Calculated properties

| formula | case | theory | remark | formation energy of the defect with charge q = 0 [eV] |
|---|---|---|---|---|
| O vacancy close to the In0.5Ga0.5As(110)/Al2O3 interface | 0.3 Å into the amorphous Al2O3 from interface 1, the upper (110) face of In0.5Ga0.5As against Al2O3, at a site bonded to 2 Al + 1 Ga, Fermi level at the VBM of In0.5Ga0.5As, against O2 molecules | HISS | one site in one model; includes a wider rearrangement of the stack; not converged with the cell's size; not checked against measurements | 4.15 |